crystal; case; theory; remark; result
Ru substituting for Ni at the Σ5 (310)[001] symmetric tilt grain boundary in fluorite NiSi2; substituting for Ni 2.7 Å from the boundary plane, one solute atom per 0.92 nm²; r²SCAN; not checked against measurements; solute segregation energy, referenced to a substitutional site in bulk NiSi2 (negative values favour segregation) 0.55 eV
P in place of Si at the coincident-lattice interface between the Si-terminated (111) face of NiSi2 and the N-terminated (111) face of TiN; one solute atom per 0.88 nm², matched at 7:12 surface cells, rotated by 10.9°, TiN strained by -2.8% and -2.8%; r²SCAN; "not checked against measurements; an idealized interface, with no sites tried inside the TiN"; energy of the solute at its most stable segregation site minus that on a substitutional site in bulk NiSi2 -0.87 eV